Q: What does PBE0-D3(BJ)/SMD//B3LYP-D4 with no outer waters give for the aqueous conversion of [BiCl3(H2O)3] (octahedral, singlet) to [BiCl3(H2O)2] (square pyramidal, singlet) (water in the balanced reaction taken as liquid) (remark: not checked against measurements)?
A: The standard Gibbs energy change (ΔG°, 25 °C) is -9.8 kJ mol⁻¹.

Q: What does LC-ωPBE-D3(BJ)/SMD//B3LYP-D4 with no outer waters give for the aqueous conversion of [In(C4H5O4)(OH)(H2O)4]⁺ (octahedral, singlet, ligand bound by 1 carboxyl O, protonated at carboxyl O) to [In(C4H5O4)(OH)(H2O)3]⁺ (octahedral, singlet, ligand bound by 2 carboxyl O, protonated at carboxyl O) (balanced by liquid water; ligand, in any protonation state: succinate) (remark: not checked against measurements)?
A: The standard Gibbs energy change (ΔG°, 25 °C) is -7.9 kJ mol⁻¹.

Task: estimate the LC-ωPBE-D3(BJ)/SMD//B3LYP-D4 with no outer waters result for the aqueous conversion of [Ti(C6H5O)(OH)3(H2O)] (distorted trigonal bipyramidal, singlet, ligand bound by 1 phenolic O) to [Ti(C6H5O)(OH)3] (tetrahedral, singlet, ligand bound by 1 phenolic O) (balanced by liquid water; ligand, in any protonation state: phenolate) (remark: not checked against measurements).
Answer: standard Gibbs energy change (ΔG°, 25 °C) -10.1 kJ mol⁻¹

Q: What does r2SCAN-D4/SMD//B3LYP-D4 with no outer waters give for the aqueous conversion of [Ru(NO3)2(H2O)4]⁺ (octahedral, doublet, ligand bound by 2 O) to [Ru(NO3)2(H2O)3]⁺ (octahedral, doublet, ligand bound by 3 O) (balanced by liquid water; ligand, in any protonation state: nitrate) (remark: not checked against measurements)?
A: The standard Gibbs energy change (ΔG°, 25 °C) is 18.4 kJ mol⁻¹.

Q: What does LC-ωPBE-D3(BJ)/SMD//B3LYP-D4 with no outer waters give for the aqueous conversion of [Fe(C4H3O6)(H2O)3] (octahedral, sextet, ligand bound by 1 alcohol O and 2 carboxyl O, protonated at alcohol O) to [Fe(C4H4O6)(OH)(H2O)2] (octahedral, sextet, ligand bound by 1 alcohol OH and 2 carboxyl O, protonated at alcohol O and coordinated alcohol O) (balanced by liquid water; ligand, in any protonation state: L-tartrate) (remark: not checked against measurements)?
A: The standard Gibbs energy change (ΔG°, 25 °C) is 9.7 kJ mol⁻¹.

Task: estimate the PBE0-D3(BJ)/SMD//B3LYP-D4 with no outer waters result for the aqueous conversion of [VCl2(OH)(H2O)3] (octahedral, triplet) to [VCl2(OH)(H2O)2] (trigonal bipyramidal, triplet) (water in the balanced reaction taken as liquid) (remark: not checked against measurements).
Answer: standard Gibbs energy change (ΔG°, 25 °C) 7.7 kJ mol⁻¹

Q: What does LC-ωPBE-D3(BJ)/SMD//B3LYP-D4 with no outer waters give for the aqueous conversion of [Fe(C2H8N2)(OH)(H2O)3]²⁺ (octahedral, sextet, ligand bound by 2 amine N) to [Fe(C2H9N2)(OH)2(H2O)3]²⁺ (octahedral, sextet, ligand bound by 1 amine N, protonated at amine N) (balanced by liquid water; ligand, in any protonation state: ethylenediamine) (remark: not checked against measurements)?
A: The standard Gibbs energy change (ΔG°, 25 °C) is 24.7 kJ mol⁻¹.

Task: estimate the r2SCAN-D4/SMD//B3LYP-D4 with no outer waters result for the aqueous conversion of [In(C2H6O2)(H2O)5]³⁺ (octahedral, singlet, ligand bound by 1 alcohol OH, protonated at alcohol O and coordinated alcohol O) to [In(C2H6O2)(H2O)6]³⁺ (capped trigonal prismatic, singlet, ligand bound by 1 alcohol OH, protonated at alcohol O and coordinated alcohol O) (balanced by liquid water; ligand, in any protonation state: ethylene glycol) (remark: not checked against measurements).
Answer: standard Gibbs energy change (ΔG°, 25 °C) 7.4 kJ mol⁻¹

Q: What does LC-ωPBE-D3(BJ)/SMD//B3LYP-D4 with no outer waters give for the aqueous conversion of [Hf(C6H4O2)(OH)3(H2O)]⁻ (distorted octahedral, singlet, ligand bound by 2 phenolic O) to [Hf(C6H4O2)(OH)3(H2O)2]⁻ (pentagonal bipyramidal, singlet, ligand bound by 2 phenolic O) (balanced by liquid water; ligand, in any protonation state: catecholate) (remark: not checked against measurements)?
A: The standard Gibbs energy change (ΔG°, 25 °C) is 27.6 kJ mol⁻¹.

Q: What does PBE0-D3(BJ)/SMD//B3LYP-D4 with no outer waters give for the aqueous conversion of [MnF2(H2O)4] (octahedral, sextet) to [MnF2(H2O)3] (trigonal bipyramidal, sextet) (balanced by liquid water) (remark: not checked against measurements)?
A: The standard Gibbs energy change (ΔG°, 25 °C) is -5.8 kJ mol⁻¹.

Task: estimate the ωB97M-V/SMD//B3LYP-D4 with no outer waters result for the aqueous conversion of [Si(C6H4O2)2(OH)]⁻ (trigonal bipyramidal, singlet, ligand bound by 4 phenolic O) to [Si(C6H4O2)(C6H5O2)(OH)2]⁻ (trigonal bipyramidal, singlet, ligand bound by 3 phenolic O, protonated at phenolic O) (balanced by liquid water; ligand, in any protonation state: catecholate) (remark: not checked against measurements).
Answer: standard Gibbs energy change (ΔG°, 25 °C) 28.3 kJ mol⁻¹

Q: What does r2SCAN-D4/SMD//B3LYP-D4 with no outer waters give for the aqueous conversion of [La(OH)3(H2O)4] (roughly pentagonal bipyramidal, singlet) to [La(OH)3(H2O)2] (trigonal bipyramidal, singlet) (balanced by liquid water) (remark: not checked against measurements)?
A: The standard Gibbs energy change (ΔG°, 25 °C) is -12.0 kJ mol⁻¹.

Q: What does ωB97M-V/SMD//B3LYP-D4 with no outer waters give for the aqueous conversion of [Cr(HPO4)(H2O)5]⁺ (octahedral, quartet, ligand bound by 1 phosphoryl O, protonated at phosphoryl O) to [Cr(H2PO4)(OH)(H2O)4]⁺ (octahedral, quartet, ligand bound by 1 phosphoryl O, protonated at phosphoryl O ×2) (balanced by liquid water; ligand, in any protonation state: phosphate) (remark: not checked against measurements)?
A: The standard Gibbs energy change (ΔG°, 25 °C) is -4.0 kJ mol⁻¹.

Task: estimate the LC-ωPBE-D3(BJ)/SMD//B3LYP-D4 with no outer waters result for the aqueous conversion of [In(C3H11N2)(OH)(H2O)4]³⁺ (octahedral, singlet, ligand bound by 1 amine N, protonated at amine N) to [In(C3H10N2)(H2O)4]³⁺ (octahedral, singlet, ligand bound by 2 amine N) (balanced by liquid water; ligand, in any protonation state: 1,3-diaminopropane) (remark: not checked against measurements).
Answer: standard Gibbs energy change (ΔG°, 25 °C) -16.1 kJ mol⁻¹

Task: estimate the PBE0-D3(BJ)/SMD//B3LYP-D4 with no outer waters result for the aqueous conversion of [GeCl(OH)3] (tetrahedral, singlet) to [GeCl(OH)3(H2O)] (trigonal bipyramidal, singlet) (water in the balanced reaction taken as liquid) (remark: not checked against measurements).
Answer: standard Gibbs energy change (ΔG°, 25 °C) 17.4 kJ mol⁻¹

Q: What does PBE0-D3(BJ)/SMD//B3LYP-D4 with no outer waters give for the aqueous conversion of [Co(C3H4N2)(OH)(H2O)4]⁺ (octahedral, quartet, ligand bound by 1 ring N, protonated at ring N) to [Co(C3H3N2)(H2O)5]⁺ (octahedral, quartet, ligand bound by 1 ring N) (balanced by liquid water; ligand, in any protonation state: pyrazole) (remark: not checked against measurements)?
A: The standard Gibbs energy change (ΔG°, 25 °C) is 5.2 kJ mol⁻¹.